Within r²SCAN+rVV10, a surface Cu atom (bonded to 9 Cu, and to F of the adsorbate; level with the adsorbate-free surface's top heavy atom; one of 6 alike) beside reacted SF6 (split into F3S (with no bond to the surface) and 3 × F (on Cu)) on bare Cu(111) surface (θ = 1.14 nm⁻²) (remark: other products may be lower) is found to have a smallest bond length d(Cu–Cu) of 2.48 Å, a longest Cu–Cu bond length of 2.58 Å and a Cu–F bond length to the adsorbate of 2.10 Å.